First-principles data

Compound  Symmetry  Case  Method  Remark  Highest Γ-point phonon frequency [cm^-1]
zinc-blende MgSe  F-43m  +2.25% biaxial strain in the (111) plane, other dimensions held  DFT (PBEsol)  without LO-TO splitting  254